ZnHfMg14 (P-6m2) / r2SCAN / density of states at the Fermi level with spin-orbit coupling: 0.44 per eV per atom / binding energy per atom relative to free atoms (SOC included): 1.92 eV atom⁻¹